Calculations on the point defect Cr_Cu (next to 4 Al and 4 Cu) in D03 Cu3Al (1-in-24 replacement) with DFT (r2SCAN) yield a substitution energy of 0.9 eV. With r2SCAN+D3(BJ)-ATM+SOC, we obtain for the point defect P_S (site 5 of 7) in S7 Ta2 Te1 W2 in P3m1 (1-in-21 replacement) a substitution energy of 2.2 eV. Calculations on the point defect Pb_In (next to 3 Pd, 2 Pt and 6 Ti) in In2 Pd1 Pt1 Ti2 in P-6m2 (1-in-12 replacement) with DFT (r2SCAN) (remark: doubtful) yield a substitution energy of 0.8 eV. Calculations on Bi substituting for Ge (site 2 of 3) in Ge2Si in C2221 (1 in 32) with DFT (r2SCAN) yield a substitution energy of 1.4 eV. Calculations on the point defect Co_Ni in Ni2 Rh7 in P-31m (1-in-6 replacement) with r2SCAN+rVV10 yield a substitution energy of 0.0 eV. Calculations on Hg substituting for Al in Rh3Al in I4/mmm (1 in 8) with hybrid DFT (HSE06) yield a substitution energy of 2.9 eV. With AM05, we obtain for the point defect Co_Pd (12-fold site) in In1 Pd5 Sb1 in P4/mmm (1-in-20 replacement) (remark: doubtful: it includes the strain energy of another functional's geometry) a substitution energy of 1.6 eV. With DFT (r2SCAN), we obtain for the point defect Pb_Bi (site 2 of 2) in Bi1 O3 Sr1 in C2/c (1-in-8 replacement) a substitution energy of 0.5 eV. With r2SCAN+D3(BJ)-ATM, we obtain for the point defect Cl_O (site 3 of 3) in O7 V2 Y2 in C2/m (1-in-21 replacement) (remark: doubtful: the cells may differ in a second way, such as a distortion that only some of them made, so their differences needn't come from the stated change) a substitution energy of 2.3 eV. With DFT-PBEsol, we obtain for the point defect Al_Zn (next to 3 Pt and 5 Zn) in Ca3 Pt4 Zn7 in P-1 (1-in-14 replacement) a substitution energy of -0.6 eV. Calculations on the point defect Hf_Sc in B6 Sc2 Ti1 in P-31m (1-in-12 replacement) with MS0 (remark: doubtful: it includes the strain energy of another functional's geometry) yield a substitution energy of -0.5 eV. Calculations on Ni substituting for Pd (4-fold site) in Sr2Pd3ZnSi4 in C222 (1 in 9) with hybrid DFT (HSE06) yield a substitution energy of 1.0 eV. Calculations on the point defect B_C (site 1 of 2) in C3 P2 Ti5 in R-3m (1-in-12 replacement) with DFT-PBEsol yield a substitution energy of 1.0 eV. Calculations on the point defect Ir_Sb (next to 6 Se) in Sb2 Se2 Te1 in R3m (1-in-14 replacement) with optB88-vdW yield a substitution energy of 0.7 eV. Calculations on the point defect Al_Ta in M-type lutetium tantalate (1-in-4 replacement) with hybrid DFT (HSE06) (remark: doubtful: it includes the strain energy of another functional's geometry) yield a substitution energy of 5.6 eV. With SOGGA, we obtain for Ru substituting for Rh in Sc4RhNi2Zn in R-3m (1 in 4) a substitution energy of 0.7 eV. With HSE06+D3(BJ), we obtain for the point defect Br_Se (site 2 of 2) in Ga5 In1 S4 Se2 in Cm (1-in-6 replacement) a substitution energy of 1.6 eV. Calculations on S substituting for N (site 2 of 3) in In4N3P in Pm (1 in 12) with hybrid DFT (HSE06) yield a substitution energy of -1.0 eV. With DFT-PBEsol, we obtain for Hg substituting for Ga in MnGaGe in P4/nmm (1 in 8) a substitution energy of 1.0 eV. Calculations on the point defect Cd_In (site 1 of 2) in In3 Pd12 Sn1 in P4/mmm (1-in-6 replacement) with DFT (r2SCAN) yield a substitution energy of 0.8 eV. Calculations on the point defect Hf_Cr (14-fold site) in A15 chromium metal (1-in-32 replacement) with hybrid DFT (HSE06) yield a substitution energy of 1.7 eV. Calculations on the point defect Ag_Pt in cooperite (platinum monosulfide) (1-in-16 replacement) with DFT-PBEsol yield a substitution energy of 1.2 eV. With DFT (r2SCAN), we obtain for the point defect B_C (next to 3 Hf, 1 Nb and 2 Ta) in C8 Hf3 Nb1 Ta4 in P2/m (1-in-16 replacement) a substitution energy of 0.6 eV. Calculations on the point defect N_C in C1 S1 Sc1 Y1 in R3m (1-in-13 replacement) with DFT (r2SCAN) yield a substitution energy of -2.7 eV.